Calculated properties

Formula & Case & Theory & Remark & Result \\
\hline
SiGe (F-43m) with B on 1.56% of the Si sites (3.7×10²⁰ cm⁻³) & ordered alloy, periodic array of neutral dopants, at the undoped r2SCAN lattice, no spin-orbit coupling & TASK on r2SCAN geometries & not checked against measurements & Fermi energy measured down from the top of the valence band in the dopant-free host with as many holes and a uniform neutralizing background 0.213 eV \\
Si$_3$Ge in the P-4m2 structure with 2.08% substitution of Si by Ga (7.5×10²⁰ cm⁻³) & ordered alloy, periodic array of neutral dopants, site beside 2 Si and 2 Ge, at the undoped r2SCAN lattice, site symmetry mm2, no spin-orbit coupling & TASK on r2SCAN geometries & not checked against measurements; another form is close in energy, and other methods may prefer it & hole Fermi energy measured down from the top of the valence band 0.302 eV; depth of the Fermi level below the CBM 1.003 eV \\
3C-SiC (F-43m) with Ga on 3.7% of the Si sites (1.8×10²¹ cm⁻³) & periodic array of neutral dopants, at the undoped r2SCAN lattice, no spin-orbit coupling & HSE06 on r2SCAN geometries & not checked against measurements & Fermi level penetration into the valence band (rigid bands of the pure host, same hole density) 0.185 eV; Fermi-level density of states N(E$_F$) for the same number of holes in rigid host bands 1.3e+22 per eV per cm³ \\
Si (Fd-3m) with Ga on 0.463% of the Si sites (2.3×10²⁰ cm⁻³) & periodic array of neutral dopants, at the undoped r2SCAN lattice, no spin-orbit coupling & TASK on r2SCAN geometries & not checked against measurements & Fermi level penetration into the valence band (rigid bands of the pure host, same hole density) 0.133 eV; Fermi-level density of states N(E$_F$) for the same number of holes in rigid host bands 2.7e+21 per eV per cm³ \\
Si (Fd-3m) with In on 1.85% of the Si sites (9.2×10²⁰ cm⁻³) & periodic array of neutral dopants, at the undoped r2SCAN lattice, no spin-orbit coupling & TASK on r2SCAN geometries & not checked against measurements & Fermi energy measured down from the top of the valence band in the dopant-free host with as many holes and a uniform neutralizing background 0.323 eV \\
InAs (F-43m) with 6.25% of the In atoms replaced by Cd (1.1×10²¹ cm⁻³) & periodic array of neutral dopants, at the undoped r2SCAN+rVV10 lattice, no spin-orbit coupling & HSE06 on r2SCAN geometries & not checked against measurements & Fermi level penetration into the valence band (rigid bands of the pure host, same hole density) 0.295 eV; Fermi-level density of states N(E$_F$) for the same number of holes in rigid host bands 6e+21 per eV per cm³ \\
2H-WSe$_2$ (P63/mmc) with 12.5% of the W atoms replaced by Ta (2.0×10²¹ cm⁻³) & bulk layered crystal, periodic array of neutral dopants, at the undoped r2SCAN+rVV10 lattice, no spin-orbit coupling & LAK on r2SCAN+rVV10 geometries & not checked against measurements; the sampled k-points may miss some valleys & Fermi energy measured down from the top of the valence band in the dopant-free host with as many holes and a uniform neutralizing background 0.478 eV \\
Ge (Fd-3m) with Tl on 0.781% of the Ge sites (3.4×10²⁰ cm⁻³) & periodic array of neutral dopants, at the undoped r2SCAN lattice, no spin-orbit coupling, conduction band edge taken at L & r2SCAN & not checked against measurements & hole Fermi energy measured down from the top of the valence band 0.206 eV; depth of the Fermi level below the CBM 0.576 eV \\
2H-WS$_2$ (P63/mmc) with 6.25% of the S atoms replaced by P (2.3×10²¹ cm⁻³) & bulk layered crystal, periodic array of neutral dopants, at the undoped r2SCAN+rVV10 lattice, no spin-orbit coupling & TASK on r2SCAN+rVV10 geometries & not checked against measurements & Fermi energy measured down from the top of the valence band in the dopant-free host with as many holes and a uniform neutralizing background 0.757 eV \\
2H-WS$_2$ (P63/mmc) substitutionally doped with arsenic to 5.7×10²⁰ cm⁻³ (1.56% of the sulfur sites) & bulk layered crystal, periodic array of neutral dopants, at the undoped r2SCAN+rVV10 lattice, no spin-orbit coupling & LAK on r2SCAN+rVV10 geometries & not checked against measurements & Fermi level penetration into the valence band (rigid bands of the pure host, same hole density) 0.368 eV; Fermi-level density of states N(E$_F$) for the same number of holes in rigid host bands 2.6e+21 per eV per cm³ \\
In-site-doped InP (F-43m) with 3.1×10²⁰ Cd atoms per cm³ (1.56% of that sublattice) & periodic array of neutral dopants, at the undoped r2SCAN+rVV10 lattice, no spin-orbit coupling & r2SCAN & not checked against measurements & Fermi energy measured down from the top of the valence band in the dopant-free host with as many holes and a uniform neutralizing background 0.112 eV \\
Ge-site-doped SiGe (F-43m) with 2.2×10²⁰ Al atoms per cm³ (0.926% of that sublattice) & ordered alloy, periodic array of neutral dopants, at the undoped r2SCAN lattice, no spin-orbit coupling & LAK on r2SCAN geometries & not checked against measurements & Fermi level penetration into the valence band (rigid bands of the pure host, same hole density) 0.134 eV; Fermi-level density of states N(E$_F$) for the same number of holes in rigid host bands 2.5e+21 per eV per cm³ \\
F-43m 3C-SiC with Al impurities filling 6.25% of the Si sites (N_Al = 3.0×10²¹ cm⁻³) & periodic array of neutral dopants, at the undoped r2SCAN lattice, no spin-orbit coupling & LAK on r2SCAN geometries & not checked against measurements & Fermi energy measured down from the top of the valence band in the dopant-free host with as many holes and a uniform neutralizing background 0.265 eV \\
Si$_3$Ge in the P-4m2 structure with 2.08% substitution of Ge by In (2.5×10²⁰ cm⁻³) & ordered alloy, periodic array of neutral dopants, at the undoped r2SCAN lattice, no spin-orbit coupling & r2SCAN & not checked against measurements & hole Fermi energy measured down from the top of the valence band 0.171 eV; depth of the Fermi level below the CBM 0.648 eV \\